DFT results

compound; case; functional; remark; molecular adsorption energy (negative if bound) [eV]
bare W(110) slab; "bis(tert-butylimido)bis(dimethylamido)molybdenum adsorbed on a full inhibitor layer of aniline (bound by aniline → C6H6N* + ½ H2; 2.0 per nm²), less one molecule per cell,, 1.48 nm² cell"; rev-vdW-DF2//r2SCAN+rVV10; not checked against measurements; -2.05
amorphous Si3N4 with 4.3 NH2 and 4.3 NH per nm²; "tricarbonyl(trimethylenemethane)ruthenium adsorbed on a full inhibitor layer of benzoic acid (bound by PhCOOH + NH2* → C7H5O2* + NH3; 4.3 per nm²), less one molecule per cell,, 1.16 nm² cell"; ωB97M-V//r2SCAN+rVV10; "not checked against measurements; one patch of a glass that a learned potential made; the slab has a lower form"; -0.65
dehydrated amorphous SiO2 with 1.4 free OH groups per nm² and strained, exposed Si atoms; SiH4 adsorbed, 1.45 nm² cell; optB88-vdW//r2SCAN+rVV10; "not checked against measurements; one patch of a glass that a learned potential made; the slab has a lower form"; -0.43
bare Ru(0001) slab; "tetrakis(ethylmethylamido)hafnium adsorbed on a full inhibitor layer of pyridine (bound by pyridine → pyridine*; 2.5 per nm²), 1.57 nm² cell"; r2SCAN+rVV10; "not checked against measurements; the inhibitors move aside, over an unknown barrier"; -0.31